* GaNi2Ti2 in Immm: DFT (r2SCAN) states at the Fermi level per eV per atom of its element (Ti 3d) 1.29, states at the Fermi level per eV per atom of its element (Ni 3d) 0.48, states at the Fermi level per eV per atom of its element (Ga 4s) 0.018, states at the Fermi level per eV per atom of its element (Ga 4p) 0.34
* AgAu3 in Cmmm: DFT (r2SCAN) states at the Fermi level per eV per atom of its element (Ag 4d) 0.037, states at the Fermi level per eV per atom of its element (Au 5d) 0.087
* La6Sb3SeTe2 in C2/m: r2SCAN+rVV10 states at the Fermi level per eV per atom of its element (Se 4p) 0.048
* GaLa2Ni16 in R3m: DFT (r2SCAN) states at the Fermi level per eV per atom of its element (La 5d) 0.31, states at the Fermi level per eV per atom of its element (La 4f) 0.046, states at the Fermi level per eV per atom of its element (Ni 3d) 1.05, states at the Fermi level per eV per atom of its element (Ga 4s) 0.13, states at the Fermi level per eV per atom of its element (Ga 4p) 0.25
* GePd3Pt in C2/m: DFT (r2SCAN) states at the Fermi level per eV per atom of its element (Pd 4d) 0.40, states at the Fermi level per eV per atom of its element (Pt 5d) 0.44, states at the Fermi level per eV per atom of its element (Ge 4s) 0.11, states at the Fermi level per eV per atom of its element (Ge 4p) 0.25
* Au4Pd3Y in I4/mmm: DFT (r2SCAN) states at the Fermi level per eV per atom of its element (Y 4d) 0.54, states at the Fermi level per eV per atom of its element (Pd 4d) 0.43, states at the Fermi level per eV per atom of its element (Au 5d) 0.15
* BaIr3Si7 in R-3c: DFT (r2SCAN) states at the Fermi level per eV per atom of its element (Ba 5d) 0.22, states at the Fermi level per eV per atom of its element (Ir 5d) 0.27, states at the Fermi level per eV per atom of its element (Si 3p) 0.22
* AgMg5Zn4 in P4/mmm: DFT (r2SCAN) states at the Fermi level per eV per atom of its element (Ag 4d) 0.025, states at the Fermi level per eV per atom of its element (Zn 3d) 0.004